Computed values

Within DFT-HSE06, CaCrO4 (Imma) is found to have a 50th-percentile optical transition energy of 7.604 eV.

Mn5Fe (Cm) (under biaxial strain of +1.6% in the (100) plane, other dimensions fixed) was studied in DFT-r2SCAN, where its DOS within ~0.2 eV of EF equals 1.222 states/eV per atom, its E_strain equals 11.60 meV per atom and its average in-plane normal stress (+ tensile, − compressive) equals 10.65 GPa.